Simulation summary

transition-state theory on ωB97M-V//r²SCAN+rVV10 predicts that the reaction F* + H* → HF(g) (recombinative desorption) at the two atoms of one dimer (Ge-F and Ge-H) on otherwise H-covered Si(001)-2×1 (2.36 nm² cell) (remark: r2SCAN+rVV10 missed its lab check on barriers) has a log10 of the rate coefficient for crossing the barrier, in s⁻¹, at 400 °C of -1.5, a log10 of the rate coefficient for crossing the barrier, in s⁻¹, at 600 °C of 1.9, a log10 of the rate coefficient for crossing the barrier, in s⁻¹, at 800 °C of 4.0 and a log10 of the rate coefficient for crossing the barrier, in s⁻¹, at 1000 °C of 5.5. transition-state theory on HSE06-D3(BJ)//r²SCAN+rVV10 gives the reaction O-SiMe3* + HfCl4 → O-HfCl3* + SiMe3Cl (inhibitor's displacement; following O-H* + SiMe3(NMe2) → O-SiMe3* + HNMe2; the grafted Si is bonded to one O of the surface) on α-cristobalite SiO₂(101) terminated by 4.9 non-geminal single silanol groups per nm² (1.63 nm² simulation cell) (remark: not checked against measurements) a log10(k/s⁻¹) from the adsorbed state at 400 °C of -4.2. transition-state theory on r²SCAN+rVV10 gives the etch step (*Si)SiF3 + HF(g) + H2O(g) → *SiH + H2O(g) + SiF4(g) (HF breaking the last Si-Si back bond, with H2O as the proton's relay; once the site has reacted with 2 HF) on Si(111) covered by 1 ML H (one per top Si atom) (in-plane supercell area: 1.15 nm2) (remark: this method missed its lab check on barriers; a lower path may exist) a log10(k/s⁻¹) from the adsorbed state at 25 °C of -5.2, a log10(k/s⁻¹) from the adsorbed state at 250 °C of 2.3 and a log10(k/s⁻¹) from the adsorbed state at 600 °C of 6.4.